When interstitial H near the interface of h-BN on monolayer WSe2 (3.3 Å into the h-BN from interface 2, bonded to 1 N at charge +1, bonded to 2 B at charge -1) is calculated with HSE06+D3(BJ) (remark: one site in one model; includes a wider rearrangement of the stack; not converged with the cell's size; this method missed its lab check), the spacing of the (q/q−1) and (q+1/q) charge transition levels, U_eff = ε(q/q−1) − ε(q+1/q), at q = 0 is -1.55 eV.

We ran HSE06 on an O vacancy near the interface of orthorhombic HfO2(100) on amorphous SiO2 (3.0 Å from interface 1 in a-SiO2, coordinated by 2 Si) (remark: one site in one model; this method missed its lab check) and found that its spacing of the (q/q−1) and (q+1/q) charge transition levels, U_eff = ε(q/q−1) − ε(q+1/q), at q = +1 is -0.90 eV.

We ran r2SCAN on an O vacancy near the interface of orthorhombic Hf0.5Zr0.5O2(100) on amorphous Al2O3 (3.9 Å into the amorphous Al2O3 from interface 2, at a site bonded to 3 Al) (remark: one site in one model; a nearby site is lower; a lower state of another sort isn't counted; includes a wider rearrangement of the stack; not converged with the cell's size; a lower structure may be missing; the same calculation in HSE06 missed its lab check) and found that its spacing of the (q/q−1) and (q+1/q) charge transition levels, U_eff = ε(q/q−1) − ε(q+1/q), at q = +1 is -1.32 eV.

When interstitial O near the interface of SiO2 on the polar faces of GaN (0.2 Å into the GaN from interface 1, the Ga face, (0001), of GaN against SiO2, bonded to 4 Ga at charge +2, bonded to 3 Ga at charge -2) is calculated with HSE06 (remark: one site in one model; not converged with the cell's size; its depth differs with its charge; this method missed its lab check), the spacing of the (q/q−1) and (q+1/q) charge transition levels, U_eff = ε(q/q−1) − ε(q+1/q), at q = -1 is 0.43 eV.